DFT results

- YScO2Te (P2_1/m): r2SCAN + SOC undoped conductivity over relaxation time (900 K) 0.00068 ×10¹⁸ per Ω m s
- Co2(OH)3Br (C2/m): r2SCAN+U and HSE06 strongest infrared line 3698 cm-1, strongest infrared line's intensity 1025 km/mol, total infrared intensity 4439 km/mol, highest polar longitudinal frequency 3718 cm-1